{"compound": "ZrAgGa", "space_group": "No. 107", "method": "DFT-PBEsol", "incompressibility [GPa]": 117}
{"compound": "Sc₃CoRuNi", "space_group": "No. 139", "method": "DFT-HSE06", "incompressibility [GPa]": 133}
{"compound": "CsRb7Te4", "space_group": "Pm", "method": "DFT-PBEsol", "incompressibility [GPa]": 12}
{"compound": "Y₂ScAlS₆", "space_group": "No. 146", "method": "DFT-PBEsol", "incompressibility [GPa]": 78}